First-principles data

When tungsten trioxide (WO3) (space group P4/nmm, No. 129) (strained +1.5% in shear between [001] and [110]) is calculated with r2SCAN meta-GGA, the energy relative to the unstrained cell is 0.594 meV/atom and the shear stress is 0.910 GPa. When ordered BeZn1.5Cd0.5Se1.5S0.5Te (space group P1, No. 1) is calculated with HSE06 hybrid DFT, the bulk modulus is 60 GPa.